Calculated properties

compound & symmetry & system & experimental value & theory & remark & result \\
\hline
VTaTi$_2$Se$_8$ & Cmm2 & - & - & GGA-PBE & - & N(E) within ~0.4 eV of E$_F$ 0.510 states/eV per atom; spin polarization around the Fermi energy 35.48 %; maximum site-projected spin moment 1.288 Bohr magnetons \\
ReTiS$_4$ & P$\bar{6}$m2 & constrained to the WReS$_4$ lattice & - & rev-vdW-DF2 & - & magnetic moment 0.09 μB per atom \\
Al$_5$CuNi$_3$Rh & P4mm & - & - & SevenNet-0 (machine-learned potential) & without LO-TO splitting & ω$_{max}$(Γ) 335 cm-1 \\
CrOF & - & 2D form & - & r²SCAN & - & frequency of the lowest Γ-point optical mode (negative values denote imaginary frequencies) 150.1 cm-1 \\
NbTi$_6$N$_7$ & R$\bar{3}$m & at 6 gigapascals & - & GGA-PBE & - & change in cell volume -2.027 % \\
L12 PtFe$_3$ & Pm$\bar{3}$m & at 3 gigapascals & PtFe3 (Cu3Au type, Pm-3m) at ambient pressure: ordered moment = 2.7 μB (for Fe, 4.2 K, atomically ordered) & GGA-PBEsol & - & N(E) within ~0.2 eV of E$_F$ 1.036 states/eV per atom; mean Fermi speed 3.015 10⁵ m/s; spin polarization around the Fermi energy -64.94 %; maximum site-projected spin moment 2.763 Bohr magnetons \\
ordered Cd$_{0.5}$Zn$_{0.5}$O & P3m1 & -3% [0001] uniaxial strain & - & WC & - & volume per atom 13.9 Å³/atom \\
Cd4P6ICl & C2 & -1.6% biaxial strain in the (010) plane & - & GGA-PBE & - & electron effective mass m* 0.31 mₑ \\